{"formula": "bare Pt(111) surface", "case": "surface Pt atom (bonded to 9 Pt, and to C of the adsorbate; 0.2 Å above the adsorbate-free surface's top heavy atom; one of 3 alike) beside intact adsorbed Mo(CO)6, coverage 0.94 × 10¹⁴ cm⁻²", "xc": "r²SCAN+rVV10", "remark": "at best metastable, as a reacted form is lower", "min. Pt-Pt bond distance [Å]": 2.76, "longest Pt-Pt bond distance [Å]": 2.95, "Pt–C bond length to the adsorbate [Å]": 1.94}